Simulation summary

tetragonal Mg₂HgZn₂Se₅ (magnesium mercury zinc selenide) (space group I4̄m2, no. 119), P = 1.5 GPa by PBEsol (remark: doubtful) -> direction-averaged optical dielectric constant 7.008, long-wavelength refractive index n∞ averaged over polarisation directions 2.647
monoclinic Au₂Rb₂Cs₂AsP (space group Pm, no. 6) by r²SCAN (remark: doubtful) -> direction-averaged optical dielectric constant 6.111, long-wavelength refractive index n∞ averaged over polarisation directions 2.472
Ba2SrAs2 (space group P-3m1) by r²SCAN (remark: doubtful) -> direction-averaged optical dielectric constant 7.929, long-wavelength refractive index n∞ averaged over polarisation directions 2.816
CsPbTlCl6 (space group P312), +2% biaxial strain in the (11-20) plane by r²SCAN -> direction-averaged optical dielectric constant 2.814, long-wavelength refractive index n∞ averaged over polarisation directions 1.677
Mg2HfO4 (space group C2/m), -2.25% biaxial strain in the (100) plane by r2SCAN+D3(BJ) -> direction-averaged optical dielectric constant 3.203, long-wavelength refractive index n∞ averaged over polarisation directions 1.790
tetragonal BaZrO₃ (barium zirconium oxide) (space group I4/mcm, no. 140) by AM05 -> direction-averaged optical dielectric constant 4.909, long-wavelength refractive index n∞ averaged over polarisation directions 2.216, extraordinary minus ordinary refractive index 0.002; vs expt.: BaZrO3 (Pm-3m): electronic permittivity = 4
rhombohedral MgCdPt₂O₆ (magnesium cadmium platinum oxide) (space group R3, no. 146) by AM05 (remark: doubtful) -> direction-averaged optical dielectric constant 11.16, long-wavelength refractive index n∞ averaged over polarisation directions 3.341
orthorhombic CsKAu₂F₈ (cesium potassium gold fluoride) (space group Imm2, no. 44) by r²SCAN -> direction-averaged optical dielectric constant 2.468, long-wavelength refractive index n∞ averaged over polarisation directions 1.571
tetragonal LuNbS₄ (lutetium niobium sulfide) (space group I4₁/a, no. 88) by r2SCAN+D3(BJ)-ATM (remark: doubtful) -> direction-averaged optical dielectric constant 9.075, long-wavelength refractive index n∞ averaged over polarisation directions 3.013
BeInAlTe4 (space group I-4) by r²SCAN -> direction-averaged optical dielectric constant 7.813, long-wavelength refractive index n∞ averaged over polarisation directions 2.795
AgIrS2 (space group R3m) by r²SCAN (remark: doubtful) -> direction-averaged optical dielectric constant 15.49, long-wavelength refractive index n∞ averaged over polarisation directions 3.936
BaSr3O4 (space group Pm-3m) by r2SCAN+D3(BJ)-ATM -> direction-averaged optical dielectric constant 3.625, long-wavelength refractive index n∞ averaged over polarisation directions 1.904, extraordinary minus ordinary refractive index 0.000
tetragonal Rb₂ZnSnTe₄ (rubidium zinc tin telluride) (space group I4̄2m, no. 121) by PBEsol (remark: doubtful) -> direction-averaged optical dielectric constant 8.126, long-wavelength refractive index n∞ averaged over polarisation directions 2.850
Al4SnSiTe2 (space group I-4), on the lattice of Al4SnSiSe2 by PBEsol (remark: doubtful) -> direction-averaged optical dielectric constant 12.06, long-wavelength refractive index n∞ averaged over polarisation directions 3.473
orthorhombic MgZn₂Sn₃O₆ (magnesium zinc tin oxide) (space group Fmm2, no. 42) by PBEsol -> direction-averaged optical dielectric constant 4.968, long-wavelength refractive index n∞ averaged over polarisation directions 2.229
orthorhombic Al₂STe₂ (space group Imm2, no. 44) by PBEsol -> direction-averaged optical dielectric constant 7.050, long-wavelength refractive index n∞ averaged over polarisation directions 2.655
CsKNa3H5 (space group Cm) by r²SCAN -> direction-averaged optical dielectric constant 2.809, long-wavelength refractive index n∞ averaged over polarisation directions 1.676
orthorhombic Rb₂PdP₂ (rubidium palladium phosphide) (space group Cmcm, no. 63) by r²SCAN -> direction-averaged optical dielectric constant 6.306, long-wavelength refractive index n∞ averaged over polarisation directions 2.511
triclinic HgAsAlSeTe₃ (space group P1, no. 1) by PBEsol (remark: doubtful) -> direction-averaged optical dielectric constant 13.88, long-wavelength refractive index n∞ averaged over polarisation directions 3.726
LiNaGa2S4 (space group I-4) by PBEsol -> direction-averaged optical dielectric constant 4.827, long-wavelength refractive index n∞ averaged over polarisation directions 2.197, extraordinary minus ordinary refractive index 0.034
monoclinic NbLuS₃O (space group C2, no. 5) by PBEsol (remark: doubtful) -> direction-averaged optical dielectric constant 10.49, long-wavelength refractive index n∞ averaged over polarisation directions 3.239
tetragonal NaLiMgSe₂ (sodium lithium magnesium selenide) (space group I4̄m2, no. 119) by PBEsol -> direction-averaged optical dielectric constant 4.740, long-wavelength refractive index n∞ averaged over polarisation directions 2.177, extraordinary minus ordinary refractive index -0.023
tetragonal GaAgGeSe₄ (space group I4̄, no. 82), +2.4% strain along [100], no Poisson relaxation by PBEsol (remark: doubtful) -> direction-averaged optical dielectric constant 9.498, long-wavelength refractive index n∞ averaged over polarisation directions 3.082
orthorhombic Y₃TaSe₇ (yttrium tantalum selenide) (space group Cmcm, no. 63) by r²SCAN (remark: doubtful) -> direction-averaged optical dielectric constant 11.19, long-wavelength refractive index n∞ averaged over polarisation directions 3.345